DFT results

Compound; Space group; System; Method; Result
Cu; Fm3̄m; pair of substitutional silver (replacing copper) and interstitial boron atoms, 108-site cell, d_pair = 4.07 Å, 1 host neighbor in common, CN(B–Cu) = 6; DFT (r2SCAN); "relaxation volume change ΔV_rel on pairing 0.0 Å3; maximum host-atom displacement 0.20 Å; q_Bader(Ag) -0.18 e; shortest Ag-Cu interatomic distance 2.55 Å; off-center displacement of Ag 0.03 Å; q_Bader(B) -0.24 e"
Ru; P63/mmc; B-N pair (interstitial B and interstitial N), 96-site supercell, 2.70 Å apart, sharing 2 host neighbours, B beside 6 Ru, N beside 6 Ru; DFT (r2SCAN); "relaxation volume change ΔV_rel on pairing -0.2 Å3; maximum host-atom displacement 0.21 Å; q_Bader(B) -0.03 e; shortest B-Ru interatomic distance 2.02 Å; q_Bader(N) -1.08 e; shortest N-Ru interatomic distance 2.00 Å"